compound  symmetry  system  theory  result
L12 CuAu₃(311) surface  -  3.6 Å thick layer  SevenNet-0 (machine-learned potential)  γ_surf 0.9 J/m2
Cr4GeC2As  P-6m2  (11-20) surface, 7.3 Å film  PBEsol+DMFT  largest long-lived d-shell local moment in the paramagnetic state 1.374 Bohr magnetons; maximum equal-time d-shell moment 2.375 Bohr magnetons; quasiparticle mass enhancement factor m*/m_b 1.861
CuNi(100) surface  Pnma  7.0 Å thick layer  GGA-PBEsol  γ_surf 2.3 J/m2
Sn₃Pb₅S₄Se₄  Pmm2  Al(Sn) center (site 3 of 3), 1 out of 6  HSE  calculated maximum bandgap in the neighbourhood of the Fermi energy 0.437 eV; calculated E_gap (HOMO-LUMO) 0.000 eV
NbW2Mo  F-43m  (110) surface, 6.7 Å film  HSE12  D(E) averaged from about 0.2 eV below to about 0.2 eV above E_F 0.721 states/eV per atom
RbAuS2  P4/mbm  (101) surface, 14.5 Å film  r²SCAN+SOC  γ_surf 0.7 J/m2
chalcopyrite AlAgTe₂  -  Na(Ag) center, 1 out of 8  r²SCAN  ΔE_sub -1.3 eV
Mn₂SrSb₂  P3̄m1  Sn(Sb) center, 1 out of 12  PBEsol+DMFT  largest long-lived d-shell local moment in the paramagnetic state 4.737 Bohr magnetons; maximum equal-time d-shell moment 4.766 Bohr magnetons